{"compound": "CsF6GaMn", "space_group": "Imma", "method": "r²SCAN+U", "average spin moment per Mn atom including induced moments [μB]": 5}
{"compound": "CFeZr3", "space_group": "Cmcm", "method": "r2SCAN meta-GGA", "average spin moment per Fe atom including induced moments [μB]": 1.97}
{"compound": "NbO4Tc", "space_group": "I41md", "method": "r2SCAN meta-GGA", "average spin moment per Tc atom including induced moments [μB]": 1.59}
{"compound": "CrF6InSc", "space_group": "C2", "method": "r²SCAN+U", "average spin moment per Cr atom including induced moments [μB]": 4}
{"compound": "GaIr2V", "space_group": "I4/mmm", "method": "r2SCAN meta-GGA", "average spin moment per V atom including induced moments [μB]": 0.93}
{"compound": "Ca2O6VZr", "space_group": "P21/c", "method": "r²SCAN+U", "average spin moment per V atom including induced moments [μB]": 1}
{"compound": "pyrochlore Ca2Ir2O7", "method": "r2SCAN meta-GGA", "average spin moment per Ir atom including induced moments [μB]": 0.43}
{"compound": "Ba2CrO4", "space_group": "P21/c", "method": "r²SCAN+U", "average spin moment per Cr atom including induced moments [μB]": 2}
{"compound": "LiPdAlF6", "space_group": "P-31c", "method": "r2SCAN meta-GGA", "average spin moment per Pd atom including induced moments [μB]": 2}
{"compound": "As4MoV", "space_group": "Cm", "method": "r2SCAN meta-GGA", "average spin moment per V atom including induced moments [μB]": 0.70}
{"compound": "Co3Te8", "space_group": "R-3", "method": "r2SCAN meta-GGA", "average spin moment per Co atom including induced moments [μB]": 0.32}
{"compound": "CrF6SnZn", "space_group": "Cc", "method": "r²SCAN+U", "average spin moment per Cr atom including induced moments [μB]": 4}
{"compound": "RaFe2Se4", "space_group": "I4/m", "method": "r2SCAN meta-GGA", "average spin moment per Fe atom including induced moments [μB]": 3.94}
{"compound": "Cr3Ge", "space_group": "Pm-3n", "method": "r2SCAN meta-GGA", "remark": "With all its spins parallel, the crystal lies 74 meV per spin above this order in r2SCAN, which is far less than in the model. So its spins don't follow the model, and none of these values can be relied on", "average spin moment per Cr atom including induced moments [μB]": 2.07}
{"compound": "Ca3Mo2O7", "space_group": "Cmc21", "method": "r2SCAN meta-GGA", "average spin moment per Mo atom including induced moments [μB]": 1.61}
{"compound": "BaCrCsF6", "space_group": "Imma", "method": "r²SCAN+U", "average spin moment per Cr atom including induced moments [μB]": 3}
{"compound": "KLuFeO3", "space_group": "Cmcm", "method": "r²SCAN+U", "average spin moment per Fe atom including induced moments [μB]": 4}
{"compound": "CuNi2O4", "space_group": "Fd-3m", "method": "r2SCAN meta-GGA", "average spin moment per Cu atom including induced moments [μB]": 0.62, "average spin moment per Ni atom including induced moments [μB]": 0.81}
{"compound": "Ca2CoIrO6", "space_group": "P-1", "method": "r2SCAN meta-GGA", "average spin moment per Co atom including induced moments [μB]": 3.01, "average spin moment per Ir atom including induced moments [μB]": 2.55}
{"compound": "IrMnTi4", "space_group": "P4/mmm", "method": "r2SCAN meta-GGA", "average spin moment per Mn atom including induced moments [μB]": 1.18}
{"compound": "Fe2MoSi", "space_group": "P4/mmm", "method": "r2SCAN meta-GGA", "average spin moment per Fe atom including induced moments [μB]": 2.11}
{"compound": "CaF9Ni2Tl3", "space_group": "P-3m1", "method": "r²SCAN+U", "average spin moment per Ni atom including induced moments [μB]": 2}
{"compound": "Ti3VIr2", "space_group": "P-3m1", "method": "r2SCAN meta-GGA", "average spin moment per V atom including induced moments [μB]": 0.98}
{"compound": "BaCoLaO4", "space_group": "P212121", "method": "r²SCAN+U", "average spin moment per Co atom including induced moments [μB]": 4}
{"compound": "RbS4TiV", "space_group": "Cm", "method": "r2SCAN meta-GGA", "average spin moment per V atom including induced moments [μB]": 2}
{"compound": "FeGeMoO6", "space_group": "P42nm", "method": "r2SCAN meta-GGA", "average spin moment per Fe atom including induced moments [μB]": 4.69, "average spin moment per Mo atom including induced moments [μB]": 0.76}
{"compound": "β-Mn2O7V2", "space_group": "C2/m", "method": "r²SCAN+U", "average spin moment per Mn atom including induced moments [μB]": 5}
{"compound": "AlBa2MgSi2", "space_group": "Ibam", "method": "r2SCAN meta-GGA", "average spin moment per Ba atom including induced moments [μB]": 0.33}
{"compound": "F6KMn", "space_group": "P-1", "method": "r²SCAN+U", "average spin moment per Mn atom including induced moments [μB]": 2}
{"compound": "CoLa2Mg4Pd", "space_group": "Amm2", "method": "r2SCAN meta-GGA", "average spin moment per Co atom including induced moments [μB]": 1.29}
{"compound": "Al2B2Fe", "space_group": "P4/mbm", "method": "r2SCAN meta-GGA", "average spin moment per Fe atom including induced moments [μB]": 0.53}
{"compound": "O3-type CrNaS2", "method": "r2SCAN meta-GGA", "average spin moment per Cr atom including induced moments [μB]": 3}